{"compound": "clean TiN(100) surface", "system": "ZrCl4 adsorbed on a full inhibitor layer of butanethiol (bound by BuSH → C4H9S* + ½ H2; 5.6 per nm²), 1.78 nm² periodic slab model", "method": "r²SCAN+rVV10", "remark": "the reference layer relaxed to a lower form", "shortest distance from the molecule's Zr to an inhibitor's H [Å]": 2.93, "height of the precursor's Zr above the undisturbed layer's top heavy atom [Å]": 3.4, "net Bader charge of the adsorbed molecule [e]": 0.00}
{"compound": "hydroxylated monoclinic ZrO2 (-111) surface with a bridging OH density of 4.5 nm⁻²", "system": "tetrakis(dimethylamido)zirconium adsorbed on a full inhibitor layer of (dimethylamino)trimethylsilane (bound by SiMe3(NMe2) + H* → SiC3H9* + C2H7N; 3.0 per nm²), 1.33 nm² periodic slab model", "method": "r²SCAN+rVV10", "shortest distance from the molecule's Zr to an inhibitor's H [Å]": 3.30, "height of the precursor's Zr above the undisturbed layer's top heavy atom [Å]": 3.1, "net Bader charge of the adsorbed molecule [e]": 0.02}